Computed values

[LDA] Ru2B3 (space group P63/mmc), (10-10) surface: vacuum work function = 5.34 eV